First-principles data

Pt2Ru3O7 (Cmc21)
functional: r2SCAN
magnetic moment per atom: 0.00 μ_B/atom

FeAgAl2 (P4/mmm)
functional: r2SCAN
density: 6.46 g/cm3
ΔE vs. competing phases: 41 meV atom⁻¹
E_coh per atom: 3.83 eV per atom
N(EF): 0.30 per eV per atom